Simulation summary

We ran HSE06 (relaxed in HSE06) on F_O in amorphous In-Ga oxide (In:Ga = 3:1) (3-fold O site, pre-defect distances 1.81/1.99 Å to Ga and 2.10 Å to In) (remark: a learned potential made the glass; not checked against measurements; one site in one model) and found that its reaction energy Er for occupying the vacant O site from ½F2 (charge state going from 0 to +1, electron chemical potential at the CBM, negative if downhill) is -4.22 eV and its reaction energy Er for occupying the vacant O site from ½F2 (charge state going from +2 to +1, electron chemical potential at the CBM, negative if downhill) is -4.02 eV.

When fluorine substituting for oxygen in amorphous indium gallium zinc oxide (In:Ga:Zn = 1:1:2) (3-fold O site, pre-defect distances 1.79/1.85 Å to Ga and 1.94 Å to Zn) is calculated with HISS (remark: a learned potential made the glass; not checked against measurements; one site in one model), the reaction energy Er for occupying the vacant O site from ½F2 (charge state going from 0 to +1, electron chemical potential at the CBM, negative if downhill) is -3.82 eV and the reaction energy Er for occupying the vacant O site from ½F2 (charge state going from +2 to +1, electron chemical potential at the CBM, negative if downhill) is -4.59 eV.

When fluorine substituting for oxygen in amorphous indium gallium zinc oxide (In:Ga:Zn = 1:2:1) (threefold O site in the pristine host, with Ga at 1.85 Å, Zn at 1.94 Å and In at 2.27 Å) is calculated with r²SCAN (remark: a learned potential made the glass; not checked against measurements; one site in one model), the reaction energy Er for occupying the vacant O site from ½F2 (charge state going from 0 to +1, electron chemical potential at the CBM, negative if downhill) is -4.67 eV and the reaction energy Er for occupying the vacant O site from ½F2 (charge state going from +2 to +1, electron chemical potential at the CBM, negative if downhill) is -5.42 eV.

When F on O's site in amorphous InGaZnO4 of low density (4.75 g/cm³) (at an O site originally bonded to Ga at 1.86 Å, Ga at 1.89 Å, In at 2.23 Å) is calculated with DD-PBE0 (remark: a learned potential made the glass; not checked against measurements; one site in one model), the reaction energy Er for occupying the vacant O site from ½F2 (charge state going from 0 to +1, electron chemical potential at the CBM, negative if downhill) is -4.05 eV and the reaction energy Er for occupying the vacant O site from ½F2 (charge state going from +2 to +1, electron chemical potential at the CBM, negative if downhill) is -5.66 eV.

When F_O in amorphous In-Ga oxide (In:Ga = 1:1) (site: O, original neighbors: Ga 1.89 Å, Ga 1.92 Å, In 2.16 Å, Ga 2.20 Å) is calculated with HSE06 (relaxed in HSE06) (remark: a learned potential made the glass; not checked against measurements; one site in one model), the reaction energy Er for occupying the vacant O site from ½F2 (charge state going from 0 to +1, electron chemical potential at the CBM, negative if downhill) is -4.17 eV and the reaction energy Er for occupying the vacant O site from ½F2 (charge state going from +2 to +1, electron chemical potential at the CBM, negative if downhill) is -4.02 eV.

When nitrogen substituting for oxygen in amorphous indium gallium zinc oxide (In:Ga:Zn = 2:1:1) (O site originally coordinated by Ga (1.87 Å) and two In (2.10 and 2.25 Å)) is calculated with r²SCAN (remark: a learned potential made the glass; not checked against measurements, and a related check on crystals missed; one site in one model), the reaction energy Er for occupying the vacant O site from ½N2 (charge state going from 0 to -1, electron chemical potential at the CBM, negative if downhill) is 0.36 eV and the reaction energy Er for occupying the vacant O site from ½N2 (charge state going from +2 to -1, electron chemical potential at the CBM, negative if downhill) is 0.95 eV.

We ran HSE06 on F_O in amorphous In-Zn oxide (In:Zn = 1:1) (site: O, original neighbors: Zn 1.93 Å, Zn 1.95 Å, In 2.05 Å, Zn 2.18 Å) (remark: a learned potential made the glass; not checked against measurements; one site in one model) and found that its reaction energy Er for occupying the vacant O site from ½F2 (charge state going from 0 to +1, electron chemical potential at the CBM, negative if downhill) is -4.14 eV and its reaction energy Er for occupying the vacant O site from ½F2 (charge state going from +2 to +1, electron chemical potential at the CBM, negative if downhill) is -3.71 eV.

When F_O in amorphous Ga-Zn oxide (Ga:Zn = 1:1) (3-fold O site, pre-defect distances 1.83/1.88 Å to Ga and 1.99 Å to Zn) is calculated with DD-PBE0 (remark: a learned potential made the glass; not checked against measurements; one site in one model), the reaction energy Er for occupying the vacant O site from ½F2 (charge state going from 0 to +1, electron chemical potential at the CBM, negative if downhill) is -3.51 eV and the reaction energy Er for occupying the vacant O site from ½F2 (charge state going from +2 to +1, electron chemical potential at the CBM, negative if downhill) is -5.90 eV.